DFT results

* hexagonal lanthanum oxysulfide in #164, at a pressure of 16 GPa: PBEsol bulk modulus B 175 GPa
* Al₄PN₃ in #160: PET-OMat-S (machine-learned potential) GH 78.73 GPa, Hill Young's modulus EH 199.0 GPa, c11 242.2 GPa, c12 68.11 GPa, c13 82.20 GPa, c33 330.8 GPa
* Pb₄Te₃Se in #221: PBEsol calculated bandgap energy 0.00 eV
* ReB2 in R-3m: r²SCAN density of states within about 0.2 eV of the Fermi energy 0.262 states/eV per atom, ħω_p (directional average) 6.188 eV, basal-plane Drude plasma energy ħω_p 6.495 eV, ħω_p,c 5.522 eV, directionally averaged resistivity–mean free path product 9.661 10⁻¹⁶ Ω m², basal-plane resistivity scaling figure of merit (ρ0λ) 8.633 10⁻¹⁶ Ω m²